First-principles data

compound & system & functional & remark & ¹⁷O quadrupolar coupling constant C_Q [MHz] & EFG asymmetry parameter η \\
\hline
amorphous InGaZnO4 of low density (5.24 g/cm³) & O atom (bonded to 1 In and 2 Ga at 1.82 to 2.24 Å), defect-free, quenched sample 6 & r2SCAN & such values missed their lab check; a learned potential made the glass & 5.06 & 0.65 \\